With PBE, we obtain for orthorhombic ordered Si0.5Ge0.5 (space group Pmm2, orthorhombic) (+3% isotropic strain within the (001) plane) a mean in-plane normal stress in the tension-positive convention of 3.901 GPa.

Calculations on rhombohedral Na2Hf3Cl8 (space group R3m, rhombohedral) (+3% isotropic strain within the (11-20) plane) with r2SCAN yield a mean in-plane normal stress in the tension-positive convention of 1.942 GPa.

Calculations on Sn2GeTe3 (space group P-3m1) (-1% biaxial strain in the (0001) plane) with MS2 yield a mean in-plane normal stress in the tension-positive convention of -0.776 GPa.

With PBE, we obtain for tetragonal WCrO6 (space group P4/mmm, tetragonal) (-1% isotropic strain within the (001) plane) a mean in-plane normal stress in the tension-positive convention of -6.019 GPa.

With PBEsol, we obtain for tetragonal ordered Sr0.5Ca0.5CuO2 (space group P4/mmm, tetragonal) (-0.5% isotropic strain within the (001) plane) (remark: doubtful) a mean in-plane normal stress in the tension-positive convention of -2.223 GPa.

Calculations on orthorhombic Hf3WO8 (space group Cmmm, orthorhombic) (-1.5% biaxial strain parallel to (001), zero out-of-plane strain) with PBE yield a mean in-plane normal stress in the tension-positive convention of -7.622 GPa.

Calculations on tetragonal ordered Cu2Sb0.5As0.5 (space group P4mm, tetragonal) (+0.75% isotropic strain within the (001) plane) with PBE (remark: doubtful) yield a mean in-plane normal stress in the tension-positive convention of 0.925 GPa.

With PBE, we obtain for monoclinic Sc5InN6 (space group C2/m, monoclinic) (+1% biaxial strain parallel to (001), zero out-of-plane strain) a mean in-plane normal stress in the tension-positive convention of 4.366 GPa.

With PBE, we obtain for Cs2Li2SiO4 (space group P-1) (-3.6% biaxial strain in the (100) plane, other dimensions held) a mean in-plane normal stress in the tension-positive convention of -3.936 GPa.

With PBEsol, we obtain for Au4InBi (space group R3) (-1.5% biaxial strain in the (0001) plane) a mean in-plane normal stress in the tension-positive convention of -2.127 GPa.

With r2SCAN, we obtain for monoclinic ordered Ta0.75Nb0.25NO (space group Cm, monoclinic) (+2% isotropic strain within the (001) plane) a mean in-plane normal stress in the tension-positive convention of 8.963 GPa.

With PW91, we obtain for hexagonal Ag3Cu2In (space group P-6m2, hexagonal) (+3% biaxial strain parallel to (0001), zero out-of-plane strain) a mean in-plane normal stress in the tension-positive convention of 5.325 GPa.

Calculations on Bi2Se (space group P-3m1) (+2% biaxial strain in the (10-10) plane) with r2SCAN yield a mean in-plane normal stress in the tension-positive convention of 0.968 GPa.

With PBE, we obtain for Ge5SiN8 (space group F-43m) (-2% biaxial strain in the (001) plane) a mean in-plane normal stress in the tension-positive convention of -8.961 GPa.

Calculations on Ge3N4 (space group P31c) (-2.4% biaxial strain in the (0001) plane) with PBE yield a mean in-plane normal stress in the tension-positive convention of -8.309 GPa.

Calculations on V3Co (space group Pm-3n) (+1.6% biaxial strain in the (001) plane, other dimensions held) with PBEsol yield a mean in-plane normal stress in the tension-positive convention of 8.274 GPa.